Calculated properties

[r²SCAN+SOC] monoclinic Ca4Au5Si3 (space group Cm), V(Au)⁰ (site 3 of 5), 36-atom cell (remark: doubtful: the average over energy may be far from the value at the Fermi level itself, and can even change the other way): density of states within about 0.4 eV of the Fermi level = 0.314 states/eV per atom
[PET-OMAD-S (machine-learned potential)] tetragonal TiNb4Mo5 (space group P4/mmm): elastic constant C44 = 29.25 GPa, Poisson's ratio (Hill average) = 0.391, longitudinal speed of sound in a polycrystal = 5.207 km/s, transverse speed of sound in a polycrystal = 2.201 km/s, elastic Debye temperature = 293.4 K
[HSE12s] monoclinic HfNbNiGe2 (space group C2/m), Cu(Ni), 1 in 6: density of states within about 0.4 eV of the Fermi level = 0.365 states/eV per atom
[PET-OMAD-S (machine-learned potential)] tetragonal MgHfPt2Sb2 (space group I-42d): bulk modulus = 108 GPa
[r2SCAN] rhombohedral CsLaIn2Br6 (space group R3), Cs(i)⁰, 30-atom cell, from the pure elements: formation energy = -0.76 eV
[r2SCAN] hexagonal YScCSe (space group P63mc), Y(i)⁰, 32-atom cell: largest shift of a host atom = 0.307 Å
[PBEsol] trigonal HfZrN (space group P3m1), F(N), 1 in 9: substitution energy = 0.49 eV
[PBEsol] rhombohedral In2TeSe (space group R-3m), (11-20) face, 6.4 Å film: work function = 4.53 eV